Relaxed structures from a DFT study of N on O's site near the interface of SiO2 on the polar faces of GaN

They can include metastable forms and reference structures, such as a clean host or a free molecule. Learned potentials proposed many of the starting structures, and made any amorphous part.

A periodic cell (Ga79H6N76O72Si33, charge +2, net moment 1 μB), relaxed in r2SCAN:
266
Lattice="11.4786 0 0 -0.4415 11.4701 0 0.483 -0.349 25.1699" pbc="T T T"
N 8.418 7.216 0.494
N 2.286 8.829 0.522
N 4.565 11.109 0.627
N 9.358 4.187 0.694
N 6.226 4.88 0.744
N 3.194 5.723 0.733
N 0.092 6.48 0.717
N 5.372 8.019 0.672
N 1.864 0.446 0.833
N 0.988 3.462 0.847
N 10.695 9.565 0.819
N 7.69 10.352 0.841
N 10.288 1.182 0.895
N 7.174 1.923 0.897
N 4.092 2.717 0.984
Ga 7.992 5.436 1.265
Ga 1.849 7.031 1.314
Ga 10.223 7.735 1.252
Ga 7.169 8.547 1.331
Ga 4.061 9.348 1.274
Ga 6.739 0.119 1.407
Ga 3.689 0.883 1.376
Ga 8.956 2.433 1.433
Ga 11.097 4.733 1.367
Ga 4.975 6.194 1.379
Ga 0.997 10.095 1.365
Ga 0.536 1.696 1.493
Ga 5.862 3.187 1.534
Ga 2.739 3.982 1.456
Ga 9.426 10.887 1.492
N 10.229 7.776 3.242
N 4.073 9.316 3.248
N 3.655 0.887 3.345
N 11.127 4.723 3.323
N 8.039 5.497 3.256
N 4.965 6.257 3.318
N 1.875 7.041 3.278
N 7.165 8.536 3.28
N 1 10.071 3.304
N 6.731 0.121 3.356
N 0.563 1.675 3.415
N 8.933 2.438 3.386
N 5.85 3.192 3.447
N 2.746 3.975 3.385
N 9.396 10.844 3.415
Ga 0.091 6.52 3.917
Ga 8.485 7.261 3.939
Ga 5.397 8.045 3.942
Ga 1.889 0.382 3.984
Ga 10.268 1.169 4.026
Ga 7.176 1.903 4.017
Ga 4.067 2.678 4.014
Ga 0.977 3.471 4.003
Ga 9.354 4.239 3.965
Ga 6.298 4.998 3.986
Ga 3.199 5.765 3.965
Ga 2.327 8.813 3.952
Ga 10.714 9.539 3.957
Ga 7.616 10.314 3.979
Ga 4.526 11.083 3.98
N 1.88 0.381 5.933
N 0.983 3.46 5.939
N 9.358 4.243 5.919
N 6.291 5.002 5.936
N 3.216 5.761 5.914
N 0.111 6.52 5.892
N 8.491 7.276 5.904
N 5.412 8.046 5.911
N 2.336 8.827 5.912
N 10.732 9.555 5.909
N 7.621 10.32 5.932
N 4.532 11.089 5.939
N 10.273 1.162 5.972
N 7.163 1.914 5.952
N 4.064 2.691 5.965
Ga 8.928 2.45 6.544
Ga 11.133 4.728 6.536
Ga 1.891 7.037 6.51
Ga 10.253 7.792 6.541
Ga 6.745 0.127 6.578
Ga 3.638 0.89 6.569
Ga 0.578 1.669 6.577
Ga 5.849 3.214 6.562
Ga 2.737 3.989 6.561
Ga 8.042 5.508 6.596
Ga 4.973 6.269 6.582
Ga 7.177 8.546 6.578
Ga 4.102 9.311 6.584
Ga 0.998 10.082 6.584
Ga 9.4 10.82 6.552
N 6.759 0.135 8.533
N 3.636 0.897 8.52
N 0.599 1.667 8.534
N 8.917 2.452 8.471
N 5.84 3.224 8.509
N 2.71 4.007 8.514
N 11.136 4.714 8.491
N 1.923 7.046 8.454
N 10.256 7.797 8.5
N 7.19 8.553 8.543
N 9.428 10.809 8.501
N 8.027 5.506 8.561
N 4.98 6.268 8.558
N 4.123 9.314 8.561
N 1.008 10.093 8.565
Ga 10.26 1.17 9.026
Ga 0.144 6.521 8.989
Ga 7.162 1.943 9.138
Ga 4.05 2.721 9.064
Ga 9.363 4.216 9.139
Ga 2.332 8.809 9.14
Ga 4.544 11.133 9.138
Ga 1.901 0.399 9.243
Ga 0.966 3.451 9.197
Ga 6.265 4.976 9.246
Ga 3.206 5.766 9.162
Ga 8.503 7.28 9.204
Ga 5.458 8.029 9.219
Ga 10.737 9.546 9.215
Ga 7.669 10.338 9.175
N 10.232 1.186 10.901
N 3.99 2.759 10.949
N 0.23 6.53 10.871
N 7.13 1.957 11.085
N 9.364 4.209 11.079
N 3.233 5.761 11.132
N 2.378 8.816 11.107
N 7.742 10.364 11.12
N 4.538 11.155 11.12
N 0.903 3.431 11.232
N 8.513 7.267 11.177
N 5.487 8.052 11.238
N 1.931 0.413 11.298
N 6.224 4.952 11.255
N 10.789 9.491 11.257
Ga 4.144 9.35 11.507
Ga 11.106 4.841 11.619
Ga 6.808 0.162 11.71
Ga 0.426 1.566 11.737
Ga 8.924 2.416 11.678
Ga 5.729 3.118 11.731
Ga 1.902 7.024 11.692
Ga 10.34 7.611 11.682
Ga 9.533 10.913 11.688
Ga 3.753 1.047 11.751
Ga 2.724 3.976 11.782
Ga 8.023 5.45 11.775
Ga 7.28 8.617 11.892
Ga 1.082 10.055 11.933
Ga 4.95 6.27 11.967
O 10.675 6.075 13.06
O 10.991 0.355 13.188
O 4.897 2.055 13.197
H 2.766 3.938 13.316
H 1.732 6.932 13.263
O 6.665 -0.186 13.445
O 8.941 1.987 13.439
O 8.215 5.329 13.561
O 7.439 8.917 13.683
O 1.429 9.753 13.677
O 4.853 6.359 13.785
Si 9.637 5.594 14.244
Si 9.841 0.935 14.261
Si 7.111 10.34 14.4
O 8.539 11.103 14.726
Si 4.991 2.443 14.799
O 3.144 8.047 14.795
O 6.083 3.66 14.852
O 10.187 4.247 14.913
Si 2.401 9.488 14.92
O 3.586 10.612 14.89
Si 3.947 6.664 15.086
O 2.814 5.481 15.233
O 3.542 2.925 15.331
O 9.667 6.83 15.283
O 10.583 1.684 15.483
O 5.466 1.199 15.696
O 1.009 3.48 15.652
O 6.136 10.229 15.704
Si 10.916 3.215 15.919
Si 2.505 4.031 15.901
Si 4.77 11.079 15.912
O 7.377 5.89 16.013
Si 6.797 4.355 16.14
O 1.619 9.539 16.32
Si 8.544 6.974 16.426
O 4.758 6.805 16.516
O 8.234 8.558 16.63
O 7.933 3.346 16.677
O 10.569 9.868 16.831
O 5.633 4.477 17.271
O 10.38 3.413 17.45
O 4.237 10.831 17.416
O 2.624 4.197 17.479
Si 0.548 9.589 17.505
Si 9.083 9.674 17.462
O 8.191 11.013 17.636
Si 5.278 5.964 17.836
O 9.129 6.506 17.86
Si 8.849 3.254 18.022
O 0.572 8.174 18.321
O 0.961 10.791 18.532
O 6.609 6.467 18.665
O 8.625 1.862 18.788
Si 4.938 -0.129 18.921
Si 8.074 0.358 18.935
Si 2.765 4.897 18.907
O 4.074 5.861 18.906
Si 8.142 6.003 19.047
O 9.429 9.227 18.992
O 6.476 0.309 19.055
O 8.364 4.396 19.075
O 4.028 1.174 19.229
O 1.47 5.807 19.254
Si 1 7.305 19.618
O 2.947 3.665 19.913
O 4.124 10.057 19.889
Si 1.239 -0.124 20.052
Si 3.164 2.111 20.243
O 1.683 1.415 20.258
O 2.314 8.046 20.258
Si 9.461 10.13 20.345
O 8.2 11.132 20.294
O 8.609 6.648 20.447
O 10.762 11.077 20.518
O 11.248 7.19 20.685
Si 2.956 9.423 20.784
O 1.794 10.499 21.028
Si 9.76 7.4 21.298
O 9.447 8.982 21.473
O 3.999 2.195 21.62
O 5.23 -0.014 22.389
N 3.377 8.904 22.463
Si 4.801 1.483 22.802
O 9.632 6.804 22.831
O 5.501 8.943 23.362
O 6.048 2.213 23.547
O 4.903 4.463 23.524
O 11.025 4.601 23.517
O 1.208 7.616 23.509
O 9.759 2.221 23.618
O 8.342 4.427 23.632
O 2.294 4.976 23.579
O 6.903 6.551 23.628
O 1.078 1.066 23.679
O 7.732 -0.277 23.784
O 4.19 6.894 23.806
O 8.146 8.627 23.811
O 1.865 10.173 23.817
O 9.863 10.611 23.823
Ga 5.55 10.709 23.833
Ga 0.747 5.869 23.934
Si 8.466 7.045 23.925
Si 2.361 8.623 23.932
O 3.645 1.141 23.953
Si 9.769 3.764 24.038
Ga 6.59 3.98 23.962
Ga 10.815 0.861 24.091
Si 3.735 5.336 24.111
Si 5.672 7.535 24.086
Si 2.324 0.27 24.245
Si 8.393 10.148 24.24
H 7.623 1.544 25.041
H 1.495 3.08 24.993
H 11.115 9.343 24.974
H 4.633 2.387 25.138

A periodic cell (Ga79H6N76O72Si33, charge +2, net moment 1 μB), relaxed in r2SCAN:
266
Lattice="11.4786 0 0 -0.4415 11.4701 0 0.483 -0.349 25.1699" pbc="T T T"
N 8.445 7.188 0.528
N 5.394 8.063 0.531
N 2.289 8.835 0.504
N 9.375 4.173 0.679
N 6.239 4.872 0.736
N 3.216 5.748 0.7
N 0.106 6.483 0.692
N 1.868 0.447 0.81
N 10.3 1.161 0.847
N 0.995 3.464 0.826
N 10.678 9.557 0.791
N 7.664 10.375 0.845
N 7.163 1.916 0.86
N 4.071 2.71 0.931
N 4.501 11.092 1.029
Ga 11.107 4.736 1.347
Ga 8.007 5.412 1.27
Ga 4.999 6.218 1.322
Ga 1.853 7.038 1.289
Ga 10.233 7.725 1.253
Ga 7.167 8.549 1.295
Ga 4.043 9.255 1.272
Ga 0.992 10.089 1.335
Ga 6.744 0.132 1.418
Ga 3.612 0.933 1.446
Ga 8.961 2.416 1.389
Ga 2.746 4.006 1.415
Ga 0.536 1.694 1.46
Ga 5.846 3.18 1.509
Ga 9.414 10.879 1.455
N 10.236 7.774 3.238
N 11.132 4.723 3.307
N 8.045 5.488 3.253
N 4.975 6.268 3.276
N 1.876 7.042 3.259
N 7.165 8.534 3.256
N 4.075 9.293 3.255
N 0.998 10.072 3.287
N 6.736 0.13 3.373
N 3.633 0.907 3.392
N 0.558 1.677 3.389
N 8.932 2.431 3.351
N 5.843 3.19 3.424
N 2.752 3.983 3.353
N 9.396 10.84 3.386
Ga 9.361 4.229 3.95
Ga 3.207 5.774 3.938
Ga 0.097 6.517 3.909
Ga 8.487 7.259 3.924
Ga 5.41 8.039 3.943
Ga 2.317 8.811 3.946
Ga 10.713 9.54 3.945
Ga 1.865 0.379 3.992
Ga 10.264 1.166 4.005
Ga 7.177 1.912 4.011
Ga 4.065 2.699 4.023
Ga 0.983 3.471 3.982
Ga 6.297 4.998 3.964
Ga 7.62 10.312 3.968
Ga 4.523 11.082 3.972
N 1.872 0.381 5.936
N 7.162 1.919 5.946
N 0.986 3.46 5.923
N 9.36 4.24 5.906
N 6.289 5.003 5.919
N 3.219 5.763 5.894
N 0.113 6.52 5.884
N 8.491 7.276 5.892
N 5.415 8.045 5.909
N 2.333 8.828 5.907
N 10.73 9.557 5.899
N 7.622 10.319 5.924
N 4.529 11.089 5.933
N 10.27 1.161 5.956
N 4.065 2.698 5.968
Ga 8.928 2.449 6.539
Ga 11.134 4.727 6.525
Ga 1.893 7.036 6.502
Ga 10.252 7.792 6.534
Ga 9.399 10.821 6.547
Ga 6.745 0.128 6.569
Ga 3.635 0.892 6.563
Ga 0.573 1.673 6.571
Ga 5.851 3.218 6.562
Ga 2.735 3.995 6.556
Ga 8.043 5.507 6.583
Ga 4.974 6.268 6.577
Ga 7.18 8.546 6.577
Ga 4.101 9.311 6.58
Ga 0.994 10.081 6.584
N 1.922 7.046 8.448
N 6.758 0.135 8.528
N 3.634 0.899 8.517
N 0.596 1.668 8.529
N 8.916 2.452 8.467
N 5.84 3.226 8.508
N 2.708 4.009 8.51
N 11.135 4.714 8.482
N 10.254 7.798 8.496
N 7.19 8.554 8.542
N 9.425 10.809 8.498
N 8.026 5.507 8.552
N 4.98 6.268 8.554
N 4.121 9.314 8.559
N 1.005 10.093 8.563
Ga 10.258 1.171 9.026
Ga 0.142 6.521 8.986
Ga 7.161 1.943 9.139
Ga 4.049 2.722 9.065
Ga 9.362 4.217 9.133
Ga 2.33 8.809 9.138
Ga 4.543 11.134 9.137
Ga 1.899 0.4 9.241
Ga 0.965 3.452 9.194
Ga 6.266 4.977 9.246
Ga 3.206 5.767 9.162
Ga 8.502 7.281 9.204
Ga 5.457 8.029 9.219
Ga 10.735 9.547 9.216
Ga 7.666 10.34 9.178
N 10.23 1.186 10.901
N 0.228 6.529 10.869
N 3.99 2.76 10.951
N 7.127 1.956 11.088
N 9.362 4.21 11.074
N 3.232 5.761 11.132
N 2.374 8.816 11.106
N 7.738 10.366 11.127
N 4.536 11.155 11.123
N 0.901 3.431 11.229
N 8.51 7.271 11.183
N 5.486 8.052 11.24
N 1.929 0.413 11.299
N 6.224 4.953 11.256
N 10.79 9.491 11.261
Ga 4.141 9.35 11.508
Ga 11.104 4.839 11.618
Ga 6.804 0.163 11.722
Ga 0.423 1.566 11.735
Ga 8.922 2.417 11.678
Ga 5.727 3.119 11.739
Ga 1.9 7.024 11.691
Ga 10.34 7.61 11.682
Ga 9.53 10.913 11.693
Ga 3.751 1.049 11.756
Ga 2.721 3.976 11.786
Ga 8.023 5.451 11.778
Ga 7.275 8.622 11.909
Ga 1.083 10.056 11.943
Ga 4.949 6.27 11.971
O 10.683 6.064 13.066
O 10.981 0.347 13.19
O 4.888 2.067 13.211
H 2.754 3.942 13.321
H 1.737 6.94 13.265
O 8.946 1.996 13.44
O 6.65 -0.168 13.46
O 8.222 5.329 13.562
O 7.404 8.934 13.702
O 1.453 9.762 13.687
O 4.853 6.347 13.789
Si 9.837 0.939 14.266
Si 9.642 5.591 14.253
Si 7.088 10.359 14.425
O 8.524 11.116 14.739
Si 4.986 2.452 14.817
O 3.169 8.056 14.798
O 6.094 3.656 14.869
O 10.182 4.249 14.943
Si 2.41 9.489 14.943
O 3.579 10.625 14.948
Si 3.961 6.666 15.097
O 2.817 5.497 15.262
O 9.675 6.835 15.285
O 3.542 2.949 15.351
O 10.596 1.686 15.479
O 5.45 1.215 15.728
O 1.011 3.495 15.688
O 6.125 10.261 15.743
Si 10.918 3.212 15.939
Si 2.507 4.048 15.937
O 7.411 5.861 16.032
Si 4.753 11.1 15.977
Si 6.812 4.334 16.163
O 1.623 9.51 16.342
Si 8.567 6.958 16.447
O 4.788 6.805 16.519
O 7.93 3.308 16.707
O 8.244 8.539 16.662
O 10.592 9.821 16.882
O 5.647 4.475 17.289
O 10.379 3.383 17.471
O 2.627 4.218 17.515
Si 9.101 9.643 17.503
O 4.204 10.873 17.482
Si 0.582 9.588 17.552
O 8.229 10.995 17.674
Si 5.31 5.97 17.845
O 9.166 6.485 17.875
Si 8.851 3.225 18.05
O 0.66 8.212 18.424
O 0.972 10.832 18.538
O 6.647 6.468 18.667
O 8.625 1.838 18.831
Si 2.807 4.911 18.946
O 4.113 5.876 18.921
Si 4.93 -0.134 19.008
Si 8.081 0.329 18.967
O 9.43 9.192 19.035
O 6.487 0.261 19.059
O 8.375 4.381 19.092
Si 8.173 5.991 19.063
O 1.532 5.832 19.323
O 4.059 1.18 19.379
Si 1.061 7.322 19.717
O 3.006 3.681 19.951
O 4.105 10.03 19.954
Si 1.23 -0.092 20.058
O 1.652 1.455 20.259
Si 3.143 2.13 20.336
O 8.182 11.086 20.336
Si 9.468 10.106 20.381
O 8.636 6.629 20.469
O 2.327 8.048 20.457
O 10.752 11.082 20.515
O 11.27 7.166 20.725
Si 2.943 9.455 20.929
O 1.774 10.549 21.056
Si 9.786 7.379 21.326
O 9.475 8.961 21.512
O 3.831 2.221 21.8
O 5.538 0.265 21.864
N 3.523 9.31 22.632
Si 4.882 1.446 22.743
O 5.9 8.51 22.706
Ga 5.425 10.236 22.744
O 9.686 6.775 22.858
O 1.339 7.556 23.424
O 4.97 4.576 23.473
O 11.073 4.59 23.517
O 9.824 2.223 23.579
O 6.001 2.253 23.588
O 8.384 4.375 23.604
O 2.333 4.939 23.57
O 1.152 1.059 23.669
O 7.001 6.413 23.683
O 9.485 10.808 23.679
O 3.861 0.666 23.846
O 4.189 6.96 23.774
Ga 6.621 4.019 23.944
Ga 0.796 5.865 23.901
Si 5.757 7.462 23.9
Si 2.409 8.64 23.875
O 8.215 8.574 23.881
O 1.599 10.076 23.877
O 6.726 10.8 23.94
Ga 10.852 0.846 24.044
Si 9.814 3.753 24.019
Si 8.529 6.998 23.96
Si 3.761 5.38 24.073
Si 2.355 0.167 24.209
Si 8.16 10.135 24.242
H 11.143 9.294 24.941
H 7.555 1.544 25.007
H 1.494 3.088 24.971
H 4.669 2.343 25.085

A periodic cell (Ga79H6N76O72Si33, net moment 1 μB), relaxed in r2SCAN:
266
Lattice="11.4786 0 0 -0.4415 11.4701 0 0.483 -0.349 25.1699" pbc="T T T"
N 8.475 7.175 0.545
N 5.424 8.059 0.527
N 2.303 8.848 0.467
N 9.388 4.167 0.674
N 6.255 4.864 0.733
N 3.233 5.746 0.694
N 0.125 6.491 0.689
N 1.87 0.466 0.821
N 10.302 1.154 0.841
N 1.002 3.467 0.821
N 10.672 9.553 0.803
N 7.167 1.912 0.859
N 4.079 2.713 0.926
N 7.66 10.382 0.858
N 4.498 11.095 1.041
Ga 4.054 9.252 1.237
Ga 11.121 4.745 1.334
Ga 8.019 5.405 1.268
Ga 5.017 6.224 1.305
Ga 1.877 7.06 1.257
Ga 10.25 7.722 1.262
Ga 7.181 8.548 1.293
Ga 1.003 10.09 1.298
Ga 6.736 0.129 1.418
Ga 3.614 0.938 1.438
Ga 8.965 2.411 1.38
Ga 2.755 4.011 1.407
Ga 0.535 1.698 1.456
Ga 5.851 3.179 1.508
Ga 9.411 10.875 1.453
N 1.888 7.044 3.241
N 10.246 7.771 3.243
N 4.085 9.291 3.24
N 8.936 2.43 3.345
N 2.758 3.982 3.345
N 11.139 4.724 3.297
N 8.054 5.485 3.252
N 4.987 6.267 3.265
N 7.177 8.532 3.258
N 1.005 10.073 3.27
N 6.742 0.131 3.379
N 3.638 0.908 3.389
N 0.559 1.678 3.387
N 5.848 3.188 3.423
N 9.401 10.84 3.386
Ga 9.37 4.228 3.944
Ga 3.216 5.776 3.924
Ga 0.112 6.517 3.9
Ga 8.496 7.256 3.922
Ga 5.415 8.039 3.932
Ga 2.326 8.813 3.929
Ga 10.726 9.541 3.937
Ga 1.869 0.376 3.979
Ga 10.268 1.165 4.001
Ga 7.182 1.911 4.01
Ga 4.068 2.698 4.02
Ga 0.989 3.472 3.975
Ga 6.304 4.998 3.958
Ga 7.625 10.311 3.966
Ga 4.526 11.078 3.962
N 1.874 0.379 5.927
N 7.165 1.919 5.945
N 0.989 3.459 5.912
N 9.364 4.238 5.899
N 6.293 5.002 5.912
N 3.225 5.763 5.877
N 0.119 6.518 5.872
N 8.496 7.274 5.89
N 5.419 8.045 5.899
N 2.337 8.828 5.891
N 10.735 9.555 5.893
N 7.626 10.318 5.923
N 4.531 11.087 5.927
N 10.273 1.16 5.953
N 4.067 2.698 5.962
Ga 8.931 2.45 6.536
Ga 11.139 4.727 6.522
Ga 1.901 7.034 6.499
Ga 10.261 7.788 6.531
Ga 9.404 10.817 6.543
Ga 6.745 0.127 6.564
Ga 3.637 0.892 6.556
Ga 0.578 1.674 6.564
Ga 5.851 3.22 6.559
Ga 2.738 3.998 6.554
Ga 8.046 5.505 6.579
Ga 4.976 6.267 6.572
Ga 7.182 8.543 6.572
Ga 4.102 9.307 6.574
Ga 1.001 10.076 6.578
N 1.926 7.041 8.428
N 6.757 0.135 8.525
N 3.635 0.898 8.51
N 0.597 1.666 8.521
N 8.915 2.45 8.463
N 5.838 3.227 8.505
N 2.71 4.009 8.496
N 11.134 4.711 8.468
N 8.027 5.506 8.548
N 4.983 6.268 8.537
N 10.256 7.795 8.488
N 7.191 8.553 8.538
N 4.121 9.311 8.549
N 9.428 10.807 8.495
N 1.008 10.087 8.555
Ga 10.26 1.17 9.019
Ga 0.154 6.517 8.996
Ga 7.158 1.945 9.134
Ga 4.042 2.727 9.066
Ga 9.366 4.218 9.128
Ga 2.328 8.791 9.146
Ga 4.539 11.129 9.13
Ga 1.899 0.394 9.23
Ga 0.968 3.457 9.188
Ga 6.261 4.982 9.243
Ga 3.208 5.769 9.182
Ga 8.506 7.28 9.201
Ga 5.454 8.024 9.212
Ga 10.74 9.539 9.211
Ga 7.667 10.338 9.172
N 10.226 1.183 10.895
N 0.223 6.521 10.862
N 3.982 2.761 10.951
N 7.121 1.957 11.084
N 9.352 4.208 11.067
N 3.223 5.765 11.107
N 2.368 8.799 11.096
N 7.735 10.367 11.121
N 4.531 11.151 11.119
N 0.896 3.429 11.211
N 8.505 7.272 11.182
N 5.482 8.052 11.235
N 1.923 0.406 11.287
N 6.215 4.957 11.256
N 10.788 9.487 11.257
Ga 4.122 9.34 11.492
Ga 11.102 4.843 11.603
Ga 6.797 0.161 11.71
Ga 3.741 1.05 11.742
Ga 0.427 1.572 11.713
Ga 8.918 2.418 11.669
Ga 5.715 3.122 11.734
Ga 10.348 7.593 11.673
Ga 9.534 10.908 11.686
Ga 2.713 3.999 11.803
Ga 8.015 5.451 11.777
Ga 1.89 6.998 11.791
Ga 7.267 8.622 11.903
Ga 1.095 10.035 11.932
Ga 4.912 6.267 11.966
O 10.636 6.047 13.053
O 10.971 0.341 13.187
O 4.881 2.08 13.22
H 2.717 3.943 13.329
H 1.678 6.941 13.301
O 8.955 2.013 13.436
O 6.657 -0.133 13.456
O 8.192 5.318 13.568
O 7.396 8.96 13.697
O 1.487 9.786 13.679
O 4.815 6.364 13.792
Si 9.616 5.59 14.249
Si 9.839 0.948 14.259
Si 7.079 10.384 14.421
Si 4.975 2.466 14.823
O 8.515 11.139 14.751
O 6.087 3.667 14.88
O 3.214 8.108 14.893
O 10.157 4.263 14.969
Si 2.419 9.517 14.954
O 3.567 10.678 14.96
Si 3.964 6.693 15.129
O 9.651 6.845 15.275
O 3.537 2.962 15.37
O 2.836 5.525 15.36
O 10.61 1.699 15.466
O 5.455 1.238 15.744
O 1.005 3.533 15.709
O 6.115 10.281 15.738
Si 10.917 3.224 15.944
Si 2.512 4.062 15.976
O 7.417 5.848 16.048
Si 4.746 11.124 15.991
Si 6.809 4.327 16.177
O 1.589 9.567 16.329
O 4.834 6.813 16.535
Si 8.562 6.957 16.454
O 7.924 3.296 16.72
O 8.223 8.533 16.68
O 10.559 9.828 16.881
O 5.653 4.467 17.311
O 10.374 3.367 17.481
Si 0.559 9.616 17.547
Si 9.077 9.645 17.515
O 4.201 10.883 17.492
O 2.625 4.156 17.566
O 8.195 10.992 17.687
Si 5.318 5.967 17.858
O 9.172 6.483 17.878
Si 8.847 3.214 18.061
O 0.647 8.234 18.408
O 0.924 10.874 18.522
O 6.656 6.459 18.683
O 8.614 1.831 18.847
O 4.116 5.862 18.926
Si 4.899 -0.126 19.029
Si 8.051 0.325 18.985
Si 2.804 4.905 18.971
O 9.412 9.199 19.045
O 6.46 0.277 19.07
O 8.386 4.38 19.1
Si 8.184 5.991 19.073
O 1.537 5.856 19.299
O 4.046 1.216 19.358
Si 1.071 7.352 19.706
O 2.995 3.703 20.016
O 4.045 10.07 19.975
Si 1.204 -0.076 20.057
O 1.65 1.468 20.27
O 8.149 11.074 20.347
Si 3.146 2.136 20.358
O 2.31 8.079 20.447
Si 9.453 10.12 20.39
O 8.644 6.635 20.474
O 10.707 11.135 20.493
O 11.268 7.164 20.7
Si 2.926 9.472 21.022
O 1.697 10.535 21.048
Si 9.8 7.386 21.326
O 9.501 8.971 21.516
O 3.874 2.18 21.802
O 5.581 0.202 21.9
N 3.5 9.294 22.622
O 6.076 8.478 22.703
Si 4.914 1.383 22.753
Ga 5.273 10.095 22.751
O 9.709 6.769 22.851
O 1.328 7.592 23.411
O 9.879 2.241 23.548
O 4.963 4.467 23.492
O 11.088 4.622 23.533
O 6.038 2.194 23.601
O 8.394 4.33 23.585
O 2.353 4.962 23.562
O 9.355 10.892 23.643
O 1.145 1.092 23.677
O 7.068 6.386 23.717
O 4.299 6.888 23.753
Si 2.388 8.732 23.791
O 3.844 0.657 23.855
Ga 6.637 3.973 23.944
Ga 0.824 5.902 23.89
Si 5.822 7.445 23.871
O 8.326 8.584 23.93
Ga 10.845 0.835 24.037
Si 9.837 3.758 24.011
Si 8.575 7.005 23.977
O 1.458 10.094 23.965
O 6.599 10.695 24.016
Si 3.798 5.36 24.062
Si 2.333 0.17 24.212
Si 8.09 10.139 24.248
H 7.541 1.537 25.007
H 1.499 3.083 24.966
H 11.15 9.28 24.953
H 4.675 2.346 25.08
